DFT results

Within PBE+D3(BJ), a substitutional phosphorus impurity at the selenium site (site 1 of 3) in TiMoSSe3 (P3m1) (1 of 12 replaced) is found to have a density of states within about 0.4 eV of the Fermi level of 0.298 states/eV per atom.

Within DFT (PBE), Te substituting for P in BaPtP (P213) (1 in 8) is found to have a density of states within about 0.4 eV of the Fermi level of 0.416 states/eV per atom.

SnSi3 (P21/m) was studied in r2SCAN meta-GGA, where its density of states within about 0.4 eV of the Fermi level equals 0.142 states/eV per atom.

B substituting for Si (site 2 of 2) in MoSiC2 (P3m1) (1 in 8) was studied in DFT (PBE), where its density of states within about 0.4 eV of the Fermi level equals 0.422 states/eV per atom.

Within PBE+D3(BJ), P substituting for S (site 1 of 3) in TaWS3Se (P3m1) (16.7% P) is found to have a density of states within about 0.4 eV of the Fermi level of 0.414 states/eV per atom.

V substituting for W in WMo3N4 (P-3m1) (1 in 4) was studied in DFT (PBEsol), where its density of states within about 0.4 eV of the Fermi level equals 0.420 states/eV per atom.

A substitutional cobalt impurity at the copper site (site 2 of 3) in PtCu (P3m1) (dopant: Co, 8.33%) was studied in DFT-LDA, where its density of states within about 0.4 eV of the Fermi level equals 0.712 states/eV per atom, its spin polarisation near the Fermi level equals -19.84 %, its net spin moment of the cell equals 1.823 μB and its largest spin moment on one atom equals 1.467 μB.

Within DFT (PBEsol), a neutral tungsten-on-molybdenum antisite in WMoGe2Si2 (Amm2) (36-atom host supercell) is found to have a density of states within about 0.4 eV of the Fermi level of 0.186 states/eV per atom.

Tl3Ag (Fm-3m) was studied in DFT (PBEsol) (remark: doubtful), where its density of states within about 0.4 eV of the Fermi level equals 0.426 states/eV per atom.

A substitutional cadmium impurity at the iron site in LiNbO3-type InFeO3 (dopant: Cd, 25%) was studied in revTPSS (remark: not the ground state), where its density of states within about 0.4 eV of the Fermi level equals 0.203 states/eV per atom, its spin polarisation near the Fermi level equals -68.38 %, its net spin moment of the cell equals 12.01 μB and its largest spin moment on one atom equals 3.995 μB.

A neutral Ni-on-Cu antisite in Ni4AgCuSn2 (R-3m) (32-atom cell) was studied in DFT (PBEsol), where its density of states within about 0.4 eV of the Fermi level equals 0.559 states/eV per atom.

Within r2SCAN meta-GGA, CoNiAlIn (I4/mmm) is found to have a density of states within about 0.4 eV of the Fermi level of 0.406 states/eV per atom, a spin polarisation near the Fermi level of -4.08 % and a largest spin moment on one atom of 0.973 μB.

SnGe2 (P-3m1) was studied in DFT (PBE) (remark: doubtful), where its density of states within about 0.4 eV of the Fermi level equals 0.153 states/eV per atom.

Within DFT (PBE), a substitutional palladium impurity at the gold site in AuAgHg2 (Pmm2) (doped with 12.5% palladium, biaxially strained by -1.5% in the ordered crystal's own (001) plane) is found to have a density of states within about 0.4 eV of the Fermi level of 0.309 states/eV per atom.

Within optB88-vdW, a neutral nickel-site vacancy (6-fold site) in ZrNi5 (F-43m) (24-atom host supercell) (remark: doubtful) is found to have a density of states within about 0.4 eV of the Fermi level of 1.100 states/eV per atom.

Within DFT (PBE), a substitutional sulfur impurity at the phosphorus site (next to 1 Ge, 2 Mg and 1 Zn) in Mg2ZnSi2GeP6 (Cm) (dopant: S, 16.7%) is found to have a density of states within about 0.4 eV of the Fermi level of 0.192 states/eV per atom.

Hf2S3Se (P3m1) was studied in DFT (PBE) (remark: doubtful), where its density of states within about 0.4 eV of the Fermi level equals 0.191 states/eV per atom.

C substituting for N (site 1 of 6) in TiTaNb4N6 (P3m1) (5.56% C) was studied in DFT (PBE), where its density of states within about 0.4 eV of the Fermi level equals 0.323 states/eV per atom.

Within DFT (PBEsol), a substitutional carbon impurity at the nitrogen site in Re2N (P63/mmc) (1 of 8 replaced) is found to have a density of states within about 0.4 eV of the Fermi level of 0.364 states/eV per atom.

Within DFT (PBE), a substitutional iron impurity at the aluminum site in Ta3AlC2 (P63/mmc) (dopant: Fe, 16.7%) is found to have a density of states within about 0.4 eV of the Fermi level of 0.313 states/eV per atom, a spin polarisation near the Fermi level of -9.48 %, a net spin moment of the cell of 3.591 μB and a largest spin moment on one atom of 2.778 μB.

NaAlSi (P4/nmm) was studied in DFT (PBEsol), where its density of states within about 0.4 eV of the Fermi level equals 0.155 states/eV per atom.

Within DFT (PBE), a neutral silver-on-germanium antisite in Li2Ag4SnGe (R-3m) (32-atom host supercell) (remark: doubtful) is found to have a density of states within about 0.4 eV of the Fermi level of 0.222 states/eV per atom.

Ge5S7Se3 (P3m1) was studied in DFT-LDA (remark: doubtful), where its density of states within about 0.4 eV of the Fermi level equals 0.170 states/eV per atom.

Within DFT-LDA, a substitutional lead impurity at the tin site in Au2AgSn (P-6m2) (1 of 8 replaced) is found to have a density of states within about 0.4 eV of the Fermi level of 0.456 states/eV per atom.

Within DFT (PBE), a substitutional molybdenum impurity at the titanium site in AlB2-type titanium diboride (1 of 8 replaced) is found to have a density of states within about 0.4 eV of the Fermi level of 0.217 states/eV per atom.

Within r2SCAN+rVV10, TaSnSe4 (P-3m1) is found to have a density of states within about 0.4 eV of the Fermi level of 0.295 states/eV per atom.

Within DFT (PBE), In substituting for Zn in CaZn2Sb2 (P-3m1) (1 in 12) is found to have a density of states within about 0.4 eV of the Fermi level of 0.135 states/eV per atom.

Fe2Ni (P-3m1) was studied in DFT (PBEsol), where its density of states within about 0.4 eV of the Fermi level equals 1.303 states/eV per atom, its spin polarisation near the Fermi level equals -35.89 % and its largest spin moment on one atom equals 2.368 μB.

A substitutional antimony impurity at the selenium site in MoReS3Se (P3m1) (1 of 4 replaced) was studied in PBE+rVV10L (remark: doubtful: the cells may differ in a second way, such as a distortion that only some of them made, so their differences needn't come from the stated change), where its density of states within about 0.4 eV of the Fermi level equals 0.260 states/eV per atom.

Sn2GeSi (P3m1) was studied in r2SCAN meta-GGA, where its density of states within about 0.4 eV of the Fermi level equals 0.124 states/eV per atom.

Within DFT (PBEsol), Fe2CoPd (P4/mmm) is found to have a density of states within about 0.4 eV of the Fermi level of 0.834 states/eV per atom, a spin polarisation near the Fermi level of -53.60 % and a largest spin moment on one atom of 2.790 μB.

Within r2SCAN meta-GGA, AuFeCr2Te6 (R3) is found to have a density of states within about 0.4 eV of the Fermi level of 0.580 states/eV per atom, a spin polarisation near the Fermi level of -6.18 % and a largest spin moment on one atom of 3.233 μB.